Cu2ZnSnSe4 (space group Pmm2) by r²SCAN+rVV10 => formation energy -0.43 eV/atom; vs measured: Cu2ZnSnSe4 (I-4): formation enthalpy = -391.91 kJ/mol (298 K, calorimetry from elements)
Cs2SiOTe2 (space group P21/m, no. 11) by DFT-r2SCAN => formation energy -1.48 eV/atom
Be2CaAs2 (space group P-3m1, no. 164) by r²SCAN+rVV10 => formation energy -0.77 eV/atom
BaLi2SiSe4 (space group I-42m, no. 121) by r²SCAN+rVV10 => formation energy -1.42 eV/atom
Th2O2Te3 (space group P4mm, no. 99) by r²SCAN+rVV10 => formation energy -2.26 eV/atom
LiZn3AsSe2 (space group Imm2) by DFT-HSE06 => formation energy -0.73 eV/atom
Ag2SrH (space group P-6m2, no. 187) by DFT-r2SCAN => formation energy -0.18 eV/atom
SrNa2P6 (space group P6/mmm, no. 191) by DFT-r2SCAN => formation energy -0.56 eV/atom
RuOsB2 (space group Imm2) by DFT-r2SCAN => formation energy -0.32 eV/atom
HfBa2PoO6 (space group R-3, no. 148) by DFT-HSE06 => formation energy -2.58 eV/atom
MgNiGe (space group P4/nmm) by r²SCAN+rVV10 => formation energy -0.34 eV/atom
TaLuPbBaO6 (space group R3, no. 146) by DFT-r2SCAN => formation energy -3.04 eV/atom